ordered AlAs0.75Sb0.25 in R3m was studied in PBE, where its lowest ω_opt(Γ) (< 0 if imaginary) equals 48.17 1/cm.
V_As^0 (site 2 of 5) in Ga3Al3As5Sb in P3m1 (relative to the pure elements, supercell of 36 atoms) was studied in PBE, where its ΔEf equals 3.86 eV.
Within PBE, a TiPtGe2(100) slab in Pmn2_1 (5.5 Å thick film) (remark: doubtful: it includes the strain energy of another functional's geometry) is found to have a γ_surf of 1.31 J m-2.
ordered Hf0.5Ti0.5Si in Cm was studied in PBE, where its electronic density of states near the Fermi level (within about 0.4 eV) equals 0.347 states/eV per atom.
P_S (site 3 of 3) in NbMoS3Se in P3m1 (substituted fraction x = 1/12) was studied in rev-vdW-DF2, where its electronic density of states near the Fermi level (within about 0.4 eV) equals 0.393 states/eV per atom.
an ordered In0.5Ga0.25Al0.25N(010) slab in Cm (5.0 Å thick film) was studied in PBE, where its γ_surf equals 1.51 J m-2.
Within PBEsol, Cu2Ti3CrS8 in R-3m is found to have an E_f of -1.09 eV atom⁻¹.
Within LDA, an atomically thin sheet of δ-GaSe in P6_3mc (3-layer slab) is found to have an EA of 4.34 eV. As measured, GaSe (phase not stated) has an electron affinity of 3.35 eV.